O vacancy with added H near the interface of SiO2 on the polar faces of 4H-SiC, 0.9 Å from interface 1 on the amorphous SiO2 side, Si-face (0001) 4H-SiC/SiO2 interface by r²SCAN (remark: one site in one model; the passivant doesn't stay bonded at the defect; the same calculation in HSE06 missed its lab check) -> thermodynamic transition level ε(+1/0) relative to the 4H-SiC valence band maximum 1.14 eV, thermodynamic transition level ε(0/-1) relative to the 4H-SiC valence band maximum 2.17 eV